DFT results

LaTiGe3 (P63/mmc), Y_La defect, 1 in every 6 substituted
functional: DFT (r2SCAN)
substitution energy E_sub: 0.7 eV

MgSc2Al9 (P4/mmm), Mg_Sc× defect, 48-atom supercell, referenced to the pure elements
functional: r2SCAN+D3(BJ)-ATM
energy of formation: 2.1 eV

ZrNiGe (P4/nmm), Bi_Ge defect, 1 in every 8 substituted
functional: hybrid DFT (HSE06)
substitution energy E_sub: 1.4 eV

Ca2Cu3Ga (P63/mmc)
functional: HISS
density of states within about 0.4 eV of the Fermi energy: 0.308 states/eV per atom

InGa4AlN3As3 (P3)
functional: PET-OMAD-S (machine-learned potential)
volume: 17 A^3/atom

In3Ga2As2Sb3 (I-4m2)
functional: hybrid DFT (HSE06)
computed energy gap: 0.2 eV

Au4In5Sn3 (R3m)
functional: DFT (r2SCAN)
density of states within about 0.4 eV of the Fermi energy: 0.329 states/eV per atom

Mg2Sn3GeO6 (Cm)
functional: SevenNet-l3i5 (machine-learned potential)
volume: 18 A^3/atom

PbC4O4 (I41/amd), neutral C vacancy (3-fold site), 36-atom cell
functional: DFT-PBEsol
total spin moment per cell: 2 Bohr magnetons
maximum local spin moment: 0.599 Bohr magnetons

(101) Sc2Rh4Pt2B surface (I4/mmm), film thickness 13.8 Å
functional: DFT-PBEsol
density of states within about 0.2 eV of the Fermi energy: 0.936 states/eV per atom

matlockite-type BaFI (P4/nmm), S_F defect, 1 in every 8 substituted
functional: DFT (r2SCAN)
length of lattice vector a: 4.775 Å
c-axis length: 7.969 Å
mean dopant-site bond length (CN = 4): 2.951 Å
relative change in volume per atom: 3.610 %

CoSn, thin (10-10)-oriented layer, roughly 10 angstroms thick
functional: BEEF-vdW
vacuum work function: 4.4 eV

Y3NbRu4 (P4/mmm)
functional: HISS
density of states within about 0.2 eV of the Fermi energy: 0.292 states/eV per atom

(100) Zr2Co2Cu surface (P4/mbm), film thickness 13.2 Å
functional: DFT-PBEsol
vacuum work function: 3.7 eV

(110) Pt4Ag surface (I4/m), film thickness 13.3 Å
functional: DFT (r2SCAN)
average nearest-neighbor distance: 2.691 Å
separation of the film's two opposite outermost atomic planes: 12.14 Å
minimum interatomic distance: 2.633 Å

ScIn2N3 (Immm)
functional: DFT-PBEsol
formation energy from the elements: -0.5 eV/atom